Calculated properties

Compound, Space group, Method, Result, expt.
As2CuGa3Te2, "P-4m2, #115", Boltzmann equation in r2SCAN, "share of the lattice thermal conductivity that is tunnelling between modes at 300 K by the Boltzmann equation in r2SCAN 0.42 %; ratio of the best direction's lattice thermal conductivity to the worst's at 300 K by the Boltzmann equation in r2SCAN 1.63; lattice thermal conductivity in its worst direction at 300 K by the Boltzmann equation in r2SCAN 9.34 W/(m K); mean width of the phonons, as a share of their frequency, at 300 K by the Boltzmann equation in r2SCAN 0.69 %; mean lattice thermal conductivity in r2SCAN at 300 K 13.3 W/(m K)", -
ordered CuBSe0.5S1.5, "C2, #5", Boltzmann equation in r2SCAN, "share of the lattice thermal conductivity that is tunnelling between modes at 300 K by the Boltzmann equation in r2SCAN 1.81 %; ratio of the best direction's lattice thermal conductivity to the worst's at 300 K by the Boltzmann equation in r2SCAN 1.26; lattice thermal conductivity in its worst direction at 300 K by the Boltzmann equation in r2SCAN 7.74 W/(m K); mean width of the phonons, as a share of their frequency, at 300 K by the Boltzmann equation in r2SCAN 1.69 %; mean lattice thermal conductivity in r2SCAN at 300 K 8.96 W/(m K)", -
K2NiF4-type Ba2O4Sn, -, Boltzmann equation in r2SCAN, "share of the lattice thermal conductivity that is tunnelling between modes at 300 K by the Boltzmann equation in r2SCAN 3.51 %; ratio of the lattice thermal conductivity in r2SCAN at 300 K in the best direction to that in the worst 1.33; lattice thermal conductivity in r2SCAN at 300 K in the worst direction 4.99 W/(m K); mean width of the phonons, as a share of their frequency, in r2SCAN at 300 K 2.3 %; mean lattice thermal conductivity at 300 K by the Boltzmann equation in r2SCAN 6.09 W/(m K)", -
chalcopyrite-type GeP2Zn, -, Boltzmann equation in r2SCAN, "share of the lattice thermal conductivity that is tunnelling between modes at 300 K by the Boltzmann equation in r2SCAN 1.00 %; ratio of the best direction's lattice thermal conductivity to the worst's at 300 K by the Boltzmann equation in r2SCAN 1.00; lattice thermal conductivity in its worst direction at 300 K by the Boltzmann equation in r2SCAN 41.42 W/(m K); mean width of the phonons, as a share of their frequency, at 300 K by the Boltzmann equation in r2SCAN 0.70 %; mean lattice thermal conductivity in r2SCAN at 300 K 41.47 W/(m K)", "thermal conductivity = 0.35 W/(cm K) (chalcopyrite, single crystal)"
O8W2Zr, "C2/c, #15", Boltzmann equation in r2SCAN, "share of the lattice thermal conductivity that is tunnelling between modes at 300 K by the Boltzmann equation in r2SCAN 22.48 %; ratio of the best direction's lattice thermal conductivity to the worst's at 300 K by the Boltzmann equation in r2SCAN 1.45; lattice thermal conductivity in its worst direction at 300 K by the Boltzmann equation in r2SCAN 1.71 W/(m K); mean width of the phonons, as a share of their frequency, at 300 K by the Boltzmann equation in r2SCAN 2.79 %; mean lattice thermal conductivity in r2SCAN at 300 K 2.15 W/(m K)", O8W2Zr (P213): thermal conductivity = 0.8 W/(m K) (298 K)
B2C2Mg, "Pnnm, #58", Boltzmann equation in r2SCAN, "share of the lattice thermal conductivity that is tunnelling between modes at 300 K by the Boltzmann equation in r2SCAN 1.00 %; ratio of the best direction's lattice thermal conductivity to the worst's at 300 K by the Boltzmann equation in r2SCAN 6.64; lattice thermal conductivity in its worst direction at 300 K by the Boltzmann equation in r2SCAN 12.36 W/(m K); mean width of the phonons, as a share of their frequency, in r2SCAN at 300 K 0.8 %; mean lattice thermal conductivity in r2SCAN at 300 K 48.94 W/(m K)", -
B20 GeRu, -, Boltzmann equation in r2SCAN+rVV10, "share of the lattice thermal conductivity that is tunnelling between modes at 300 K by the Boltzmann equation in r2SCAN 1.70 %; ratio of the best direction's lattice thermal conductivity to the worst's at 300 K by the Boltzmann equation in r2SCAN 1.00; lattice thermal conductivity in its worst direction at 300 K by the Boltzmann equation in r2SCAN 9.19 W/(m K); mean width of the phonons, as a share of their frequency, in r2SCAN with dispersion forces at 300 K 0.7 %; mean lattice thermal conductivity at 300 K by the Boltzmann equation in r2SCAN 9.19 W/(m K)", -
LuCuO2, P63/mmc, Boltzmann equation in r2SCAN, "share of the lattice thermal conductivity that is tunnelling between modes at 300 K by the Boltzmann equation in r2SCAN 0.62 %; ratio of the best direction's lattice thermal conductivity to the worst's at 300 K by the Boltzmann equation in r2SCAN 1.08; lattice thermal conductivity in its worst direction at 300 K by the Boltzmann equation in r2SCAN 19.88 W/(m K); mean width of the phonons, as a share of their frequency, at 300 K by the Boltzmann equation in r2SCAN 1.47 %; mean lattice thermal conductivity in r2SCAN at 300 K 20.4 W/(m K)", -
ordered Ga0.2Al0.8Sb, "Imm2, #44", Boltzmann equation in r2SCAN, "share of the lattice thermal conductivity that is tunnelling between modes at 300 K by the Boltzmann equation in r2SCAN 0.44 %; ratio of the best direction's lattice thermal conductivity to the worst's at 300 K by the Boltzmann equation in r2SCAN 1.31; lattice thermal conductivity in r2SCAN at 300 K in the worst direction 33.2 W/(m K); mean width of the phonons, as a share of their frequency, at 300 K by the Boltzmann equation in r2SCAN 0.30 %; mean lattice thermal conductivity at 300 K by the Boltzmann equation in r2SCAN 38.02 W/(m K)", -
AgAlGeSe4, "I-4, #82", Boltzmann equation in r2SCAN, "share of the lattice thermal conductivity that is tunnelling between modes at 300 K by the Boltzmann equation in r2SCAN 3.57 %; ratio of the best direction's lattice thermal conductivity to the worst's at 300 K by the Boltzmann equation in r2SCAN 1.01; lattice thermal conductivity in its worst direction at 300 K by the Boltzmann equation in r2SCAN 2.02 W/(m K); mean width of the phonons, as a share of their frequency, at 300 K by the Boltzmann equation in r2SCAN 2.23 %; mean lattice thermal conductivity at 300 K by the Boltzmann equation in r2SCAN 2.03 W/(m K)", -
clinopyroxene GeMgO3, "C2/c, #15", Boltzmann equation in r2SCAN, "share of the lattice thermal conductivity that is tunnelling between modes at 300 K by the Boltzmann equation in r2SCAN 3.92 %; ratio of the best direction's lattice thermal conductivity to the worst's at 300 K by the Boltzmann equation in r2SCAN 1.83; lattice thermal conductivity in its worst direction at 300 K by the Boltzmann equation in r2SCAN 9.86 W/(m K); mean width of the phonons, as a share of their frequency, at 300 K by the Boltzmann equation in r2SCAN 1.12 %; mean lattice thermal conductivity in r2SCAN at 300 K 12.72 W/(m K)", -
Bi2MgO6, P42/mnm, Boltzmann equation in r2SCAN, "share of the lattice thermal conductivity that is tunnelling between modes at 300 K by the Boltzmann equation in r2SCAN 1.83 %; ratio of the best direction's lattice thermal conductivity to the worst's at 300 K by the Boltzmann equation in r2SCAN 1.04; lattice thermal conductivity in its worst direction at 300 K by the Boltzmann equation in r2SCAN 13.29 W/(m K); mean width of the phonons, as a share of their frequency, at 300 K by the Boltzmann equation in r2SCAN 1.21 %; mean lattice thermal conductivity in r2SCAN at 300 K 13.48 W/(m K)", -
delta′-O3SiSr, -, Boltzmann equation in r2SCAN, "share of the lattice thermal conductivity that is tunnelling between modes at 300 K by the Boltzmann equation in r2SCAN 18.00 %; ratio of the best direction's lattice thermal conductivity to the worst's at 300 K by the Boltzmann equation in r2SCAN 1.28; lattice thermal conductivity in its worst direction at 300 K by the Boltzmann equation in r2SCAN 1.88 W/(m K); mean width of the phonons, as a share of their frequency, at 300 K by the Boltzmann equation in r2SCAN 2.40 %; mean lattice thermal conductivity in r2SCAN at 300 K 2.17 W/(m K)", -
HfI2S2, "C2/m, #12", Boltzmann equation in r2SCAN+D4, "share of the lattice thermal conductivity that is tunnelling between modes at 300 K by the Boltzmann equation in r2SCAN 2.49 %; mean lattice thermal conductivity at 300 K by the Boltzmann equation in r2SCAN 2.75 W/(m K); mean width of the phonons, as a share of their frequency, in r2SCAN with dispersion forces at 300 K 2.1 %; lattice thermal conductivity in its worst direction at 300 K by the Boltzmann equation in r2SCAN 0.54 W/(m K); ratio of the lattice thermal conductivity in r2SCAN with dispersion forces at 300 K in the best direction to that in the worst 7.8", -
Tl2CdSnTe4, I-42m, Boltzmann equation in r2SCAN+rVV10, "share of the lattice thermal conductivity that is tunnelling between modes at 300 K by the Boltzmann equation in r2SCAN 19.27 %; ratio of the best direction's lattice thermal conductivity to the worst's at 300 K by the Boltzmann equation in r2SCAN 2.33; lattice thermal conductivity in its worst direction at 300 K by the Boltzmann equation in r2SCAN 0.25 W/(m K); mean width of the phonons, as a share of their frequency, at 300 K by the Boltzmann equation in r2SCAN 6.76 %; mean lattice thermal conductivity at 300 K by the Boltzmann equation in r2SCAN 0.37 W/(m K)", -
BLaO5Si stillwellite, "P3_1, #144", Boltzmann equation in r2SCAN, "share of the lattice thermal conductivity that is tunnelling between modes at 300 K by the Boltzmann equation in r2SCAN 9.87 %; ratio of the best direction's lattice thermal conductivity to the worst's at 300 K by the Boltzmann equation in r2SCAN 1.72; lattice thermal conductivity in r2SCAN at 300 K in the worst direction 3.07 W/(m K); mean width of the phonons, as a share of their frequency, at 300 K by the Boltzmann equation in r2SCAN 1.63 %; mean lattice thermal conductivity at 300 K by the Boltzmann equation in r2SCAN 3.82 W/(m K)", -